Computed values

CrAl2 (I4/mmm); r²SCAN; maximum local moment m_max: 2.25 Bohr magnetons; saturation magnetization: 0.00 T; magnitude of the spin polarisation of the Fermi-level density of states: 0.0 %; ferromagnetic stabilization energy relative to the lowest competing magnetic order: -60 meV per magnetic atom
Tl4Mn3Cl12 (Im-3m); r²SCAN; formation energy per atom: -1.36 eV atom⁻¹
LuRe2OsSi2 (Amm2); r²SCAN; average volume per atom: 16.2 Å^3/atom
Ca2BN2(N3) (R-3m); HSE; calculated band gap: 3.85 eV
NiFeGa2S5 (R3m); r²SCAN+rVV10; magnetic moment per atom: 0.00 μ_B/atom
RbCuRu2O6 (Cmcm); r²SCAN+rVV10; magnetic moment per atom: 0.02 μ_B/atom
BiMnF8 (Imm2); r²SCAN+U+rVV10; calculated density: 5.13 g/cm³; energy relative to the most stable decomposition products: 94 meV/atom
Ac2Te2Se (R-3m); r²SCAN+rVV10; calculated density: 6.43 g/cm³; energy relative to the most stable decomposition products: 238 meV/atom; atomization energy per atom: 4.92 eV atom⁻¹
NaY2InSe4 (P2/c); r²SCAN+rVV10; average volume per atom: 26.9 Å^3/atom
Mn2NiAs3 (R-3c); r²SCAN; formation energy per atom: -0.33 eV atom⁻¹
Rb2Ti3Ru3Te6 (P-6); r²SCAN; average volume per atom: 28.0 Å^3/atom
Cs2AgBi (Cmcm); HSE; calculated min. direct gap: 1.45 eV
CuMoCl4 (P-1); r²SCAN+rVV10; formation energy per atom: -1.02 eV atom⁻¹
U (Cmcm); r²SCAN; K0: 161 GPa [lab value: bulk modulus = 115 GPa]
2H-WTe2 (P63/mmc); r²SCAN+D4; magnetic moment per atom: 0.00 μ_B/atom
Y6CoBi2 (P-62m); LDA; magnetic moment per atom: 0.00 μ_B/atom